In2SeS, 2D form by PET-OMat-S+D3(BJ) (machine-learned potential) -> average in-plane Young's modulus of the sheet 47.33 N/m
BiScSTe2, 2D form by PBE -> average in-plane Young's modulus of the sheet 63.40 N/m
SnPtSe4, 2D form by PBEsol -> average in-plane Young's modulus of the sheet 66.96 N/m
NbTe2, 2D form by PBEsol (remark: doubtful) -> average in-plane Young's modulus of the sheet 40.35 N/m
MgCl2, 2D form by WC -> average in-plane Young's modulus of the sheet 37.07 N/m
PtS2, 2D form by PBEsol -> average in-plane Young's modulus of the sheet 81.48 N/m
SnS2, 2D form by PBE -> average in-plane Young's modulus of the sheet 65.19 N/m
BSb, 2D form by WC -> average in-plane Young's modulus of the sheet 86.64 N/m
MoSTe, sheet by PET-OMat-S (machine-learned potential) -> average in-plane Young's modulus of the sheet 93.48 N/m
GeSSe, sheet by PBE -> average in-plane Young's modulus of the sheet 60.74 N/m
SnSe2, sheet by PBE+D3(BJ) -> average in-plane Young's modulus of the sheet 59.67 N/m
PtSSe, 2D form by PBE -> average in-plane Young's modulus of the sheet 67.83 N/m
ReSeTe, 2D form by PET-OMAD-S (machine-learned potential) -> average in-plane Young's modulus of the sheet 59.24 N/m
ZrS3, sheet by PBEsol -> average in-plane Young's modulus of the sheet 88.50 N/m
SrBrI, sheet by PBEsol -> average in-plane Young's modulus of the sheet 14.90 N/m
WS2, 2D form by GFN1-xTB (tight binding) -> average in-plane Young's modulus of the sheet 112.7 N/m
MoSe2, 2D form by PET-MAD-S 1.6 (machine-learned potential) -> average in-plane Young's modulus of the sheet 98.58 N/m
BiAsSTe2, sheet by PBE -> average in-plane Young's modulus of the sheet 61.60 N/m
PdS2, 2D form by r²SCAN -> average in-plane Young's modulus of the sheet 66.40 N/m
BP, 2D form by PET-OMat-S+D3(BJ) (machine-learned potential) -> average in-plane Young's modulus of the sheet 129.2 N/m
Tl2O, 2D form by r²SCAN -> average in-plane Young's modulus of the sheet 30.20 N/m
Ti3SnS8, sheet by r²SCAN -> average in-plane Young's modulus of the sheet 71.34 N/m
Bi2Se3, 2D form by PBE+D3(BJ) -> average in-plane Young's modulus of the sheet 65.41 N/m
MoTe2, sheet by LDA -> average in-plane Young's modulus of the sheet 92.50 N/m
Zr2N2ClBr, 2D form by PET-OMat-S (machine-learned potential) -> average in-plane Young's modulus of the sheet 121.5 N/m
SnGeS2, sheet by PBEsol -> average in-plane Young's modulus of the sheet 32.77 N/m
ZrS2, 2D form by PET-OMat-S (machine-learned potential) -> average in-plane Young's modulus of the sheet 69.46 N/m
WMoTe4, 2D form by PET-OMat-S (machine-learned potential) -> average in-plane Young's modulus of the sheet 76.47 N/m
InS, 2D form by MACE-MPA-0 (machine-learned potential) -> average in-plane Young's modulus of the sheet 18.97 N/m
WO2, sheet by PBEsol -> average in-plane Young's modulus of the sheet 244.3 N/m
Sb2S3, 2D form by PBE -> average in-plane Young's modulus of the sheet 71.58 N/m
BiInS3, 2D form by LDA -> average in-plane Young's modulus of the sheet 76.45 N/m